DFT results

At the DFT (PBEsol) level, Li2AuCl3 (P-3m1) (on the lattice of In2AuCl3) shows a mean nearest-neighbor separation of 2.950 angstrom and an average of the 6 shortest interatomic distances from the Li site of 3.009 angstrom.
According to DFT (PBE), a sheet of CdSiSeTe2 (+0.5% uniaxial strain in its plane, at right angles to a shortest lattice vector) has a mean nearest-neighbor separation of 2.779 angstrom, a geometric thickness (center to center of the outermost atoms) of 6.862 angstrom, a min. Cd–1NN distance of 2.916 angstrom, a maximum distance from Cd to its first-shell neighbors of 2.925 angstrom and an in-plane transverse strain of -0.384 %.
According to DFT (r2SCAN), Sn2HfTiO6 (Fm-3m) (on the lattice of Pb2HfTiO6) has a mean nearest-neighbor separation of 2.150 angstrom and an average of the 12 shortest interatomic distances from the Sn site of 2.847 angstrom.
According to DFT (PBEsol), InGa3P3As (Cm) (-3% biaxial strain in the (001) plane, other dimensions held) has a mean nearest-neighbor separation of 2.336 angstrom, a min. Ga–1NN distance of 2.296 angstrom and a maximum distance from Ga to its first-shell neighbors of 2.427 angstrom.
According to DFT (PBEsol), Pb2TiSnO6 (Pmm2) (+2% biaxial strain in the (100) plane, other dimensions held) has a mean nearest-neighbor separation of 2.059 angstrom, a min. Ti–1NN distance of 1.757 angstrom and a maximum distance from Ti to its first-shell neighbors of 2.032 angstrom.
At the DFT (PBE) level, KBiZr2O6 (C2/m) (+1.5% biaxial strain in the (010) plane, other dimensions held) shows a mean nearest-neighbor separation of 2.129 angstrom, a min. O–1NN distance of 1.917 angstrom and a maximum distance from O to its first-shell neighbors of 2.113 angstrom.
According to DFT (PBEsol), Co (Fm-3m) has a mean nearest-neighbor separation of 2.449 angstrom, a cell length a of 3.463 angstrom and an average of the 12 shortest interatomic distances from the Co site of 2.449 angstrom. In the lab, it shows a = 3.54 Å (fcc, 298 K).
At the DFT (PBE) level, Pb4S3Se (Cmmm) (+3% biaxial strain in the (001) plane, other dimensions held) shows a mean nearest-neighbor separation of 3.066 angstrom, a min. Se–1NN distance of 3.120 angstrom and a maximum distance from Se to its first-shell neighbors of 3.149 angstrom.
According to PBE+D3(BJ), NbSeTe (P3m1) (-3.6% biaxial strain in the (0001) plane, other dimensions held) has a mean nearest-neighbor separation of 2.649 angstrom, a min. Se–1NN distance of 2.572 angstrom and a maximum distance from Se to its first-shell neighbors of 2.591 angstrom.
At the DFT (PBEsol) level, RhTe (P63/mmc) (on the lattice of RhBi) shows a mean nearest-neighbor separation of 2.761 angstrom and an average of the 6 shortest interatomic distances from the Te site of 2.761 angstrom.
According to DFT (r2SCAN), Li3Ru3PdO8 (R-3m) (on the lattice of Li3Fe3PdO8) has a mean nearest-neighbor separation of 2.051 angstrom and an average of the 6 shortest interatomic distances from the Ru site of 2.065 angstrom.
At the DFT (PBE) level, Sr3Hf2O7 (I4/mmm) (on the lattice of Sr3Ru2O7) shows a mean nearest-neighbor separation of 2.123 angstrom and an average of the 6 shortest interatomic distances from the Hf site of 2.007 angstrom.
According to DFT (PBEsol), LaIn2N3 (P-3m1) (on the lattice of LaSc2N3) has a mean nearest-neighbor separation of 2.340 angstrom and an average of the 6 shortest interatomic distances from the In site of 2.320 angstrom.
According to DFT (PBE), InAl2P3 (R3) (on the lattice of InGa2P3) has a mean nearest-neighbor separation of 2.413 angstrom and an average of the 4 shortest interatomic distances from the Al site of 2.406 angstrom.
At the DFT (PBEsol) level, YScGaN3 (I4mm) (on the lattice of YScInN3) shows a mean nearest-neighbor separation of 2.145 angstrom and an average of the 6 shortest interatomic distances from the Ga site of 2.352 angstrom.
According to DFT (PBEsol), TiPO4 (Cmcm) (+1% biaxial strain in the (010) plane, other dimensions held) has a mean nearest-neighbor separation of 1.622 angstrom, a min. O–1NN distance of 1.537 angstrom and a maximum distance from O to its first-shell neighbors of 1.584 angstrom.